Simulation summary

Crystal & Symmetry & Case & Functional & Remark & Result \\
\hline
BaIn2Te4 & Cccm & - & a search for surface states (r2SCAN+rVV10) & may differ on a face or cut of like energy & computed part of the gap that surface states fill 0.00 eV; computed reach of filled surface states into the gap 0.00 eV; computed reach of empty surface states into the gap 0.00 eV \\
BeSiN2 & Pmc2_1 & - & a search for surface states (r2SCAN) & - & computed part of the gap that surface states fill 0.28 eV; computed reach of filled surface states into the gap 0.06 eV; computed reach of empty surface states into the gap 0.22 eV \\
Al2Ge3O9 & P321 & - & a search for surface states (r2SCAN) & may differ on a face or cut of like energy & computed part of the gap that surface states fill 2.18 eV; computed reach of filled surface states into the gap 2.18 eV; computed reach of empty surface states into the gap 0.00 eV \\
PdP2 & C2/c & - & a search for surface states (r2SCAN) & - & computed part of the gap that surface states fill 0.57 eV \\
HfTe3O8 & Ia-3 & - & a search for surface states (r2SCAN) & may differ on a face or cut of like energy; the crystal distorts in a learned potential & computed part of the gap that surface states fill 0.59 eV; computed reach of filled surface states into the gap 0.49 eV; computed reach of empty surface states into the gap 0.10 eV \\
YAsO4 & P21/c & - & a search for surface states (r2SCAN) & - & computed part of the gap that surface states fill 0.30 eV; computed reach of filled surface states into the gap 0.30 eV; computed reach of empty surface states into the gap 0.00 eV \\
MgZnAl2GeTe3 & P2_1 & - & a search for surface states (r2SCAN) & - & computed part of the gap that surface states fill 0.07 eV; computed reach of filled surface states into the gap 0.00 eV; computed reach of empty surface states into the gap 0.07 eV \\
Mg3PN & Pnma & face: (0 0 1), atoms: as cut & a search for surface states (r2SCAN) & - & computed part of the gap that surface states fill 1.70 eV; computed reach of filled surface states into the gap 0.33 eV; computed reach of empty surface states into the gap 1.37 eV \\